DFT (r2SCAN) run on ScZr2Co [Pnma], (110) surface, no spin finished: surface energy = 1.74 J/m²
DFT (r2SCAN) run on Ir2Pd [P-3m1], (01-12) surface finished: surface energy = 2.36 J/m²
DFT (r2SCAN) run on Zr₄Al₃Ge [Pmm2], (110) surface plane finished: surface energy = 1.73 J/m²
DFT (r2SCAN) run on CaGe [Cmcm], (010) surface plane finished: surface energy = 0.53 J/m²
DFT (r2SCAN) run on LuSc₃Mn₄Si₄ [Pm], (102) surface plane finished: surface energy = 1.76 J/m²
DFT (r2SCAN) run on InGa₂AlO₆ [C2/c], (110) surface plane finished: surface energy = 1.13 J/m²
DFT (r2SCAN) run on Pd16S7 [I-43m], (110) surface finished: surface energy = 1.07 J/m²
DFT (r2SCAN) run on Ba₃SnO₅ [I4/mcm], (101) surface plane finished: surface energy = 0.59 J/m²
r2SCAN+rVV10 run on MgRh2Ge [Fm-3m], (331) surface finished: surface energy = 1.75 J/m²
DFT (r2SCAN) run on Y2Ni4Ga3 [Cmce], (131) surface, no spin finished: surface energy = 1.52 J/m²
DFT (r2SCAN) run on Bi₁₂CoIn₃O₂₈ [C2], (201) surface plane, without spin polarization (remark: perhaps lowered by a distortion) finished: surface energy = 0.75 J/m²
DFT (r2SCAN) run on Fe7InN2 [Fm-3m], (100) surface finished: surface energy = 1.45 J/m²